Simulation summary

| Crystal | Symmetry | System | Functional | Remark | Result | experiment |
|---|---|---|---|---|---|---|
| alpha-Sn | No. 227 | - | r2SCAN | - | N(E) within ~0.4 eV of E_F 0.062 states/eV per atom | - |
| monoclinic MgZnSi₂P₄ | No. 8 | - | PBEsol | - | transverse wave speed c_T in a polycrystalline solid 3.676 km/s; elastic Debye temperature θ_D 451.6 K | - |
| monoclinic Cd₄SSe₂Te | No. 8 | - | Stillinger-Weber (force field) | - | elastic Debye temperature θ_D 247.6 K | - |
| SrCaAuP | F-43m | - | PBEsol | - | enthalpy of formation -0.89 eV atom⁻¹ | - |
| cubic PdSiTe | No. 216 | - | AM05 | - | c44 10.47 GPa; isotropic Poisson ratio (VRH) 0.430; isotropic aggregate V_P 4.212 km/s; transverse wave speed c_T in a polycrystalline solid 1.480 km/s; elastic Debye temperature θ_D 181.5 K | - |
| 1T-MnSe₂ | - | - | RPA@PBEsol | doubtful: it includes the strain energy of another functional's geometry | enthalpy of formation -0.56 eV atom⁻¹ | MnSe2 (Pa-3): formation enthalpy -180.5 kJ/mol, or -0.6236 eV/atom (single crystal, 298.15 K, recalculated from 630-760 K with estimated heat capacity, emf) |
| NbRh2Hg | I4/mmm | - | HSE06 | - | elastic Debye temperature θ_D 339.4 K | - |
| L12 Ni₃Al | - | +0.8% biaxial strain in the (001) plane | PBEsol | - | softest optical mode frequency at q = 0 (negative if unstable) 208.3 cm-1 | - |
| cubic Mn₆InGaC₂ | No. 225 | +2% uniaxial strain along [001] | HSE06 | - | calculated band-gap energy 0.00 eV | - |
| monoclinic Mg₂CdSnTe₄ | No. 10 | - | BEEF-vdW | - | elastic Debye temperature θ_D 217.2 K | - |
| tetragonal Ir₂InPb | No. 123 | on the lattice of Ir2InGa | WC | doubtful | average band velocity magnitude at E_F 7.505 10⁵ m/s | - |
| monoclinic ordered Hf₀.₇₅Ti₀.₂₅S₂ | No. 12 | - | PET-OMAD-S (machine-learned potential) | - | compression modulus 69 GPa | - |
| MgHg6Se6Te | R3m | - | PET-OMat-S+D3(BJ) (machine-learned potential) | without LO-TO splitting | highest-frequency Γ mode without LO–TO splitting 305 cm-1 | - |
| trigonal GaAl₅N₅P | No. 156 | +3% biaxial strain in the (0001) plane, other dimensions held | WC | - | N(E) within ~0.4 eV of E_F 0.061 states/eV per atom | - |
| Ta5Pd2 | I4/mmm | - | LDA | doubtful: it includes the strain energy of another functional's geometry | enthalpy of formation -0.21 eV atom⁻¹ | - |
| cubic Rb₂VMnF₆ | No. 225 | - | PBEsol+DMFT | - | largest paramagnetic-state d-shell local moment at long times 4.922 μB; largest equal-time local magnetic moment of any d shell 4.930 μB | - |